[HSE06] Y5Ge3 [Fmmm], neutral H interstitial, 32-atom cell: D(E) averaged from about 0.4 eV below to about 0.4 eV above E_F = 0.698 states/eV per atom